Simulation summary

At the HSE06 level, ilmenite AgSbO3 (R-3) shows a net magnetic moment μ of 0.0 μB/atom.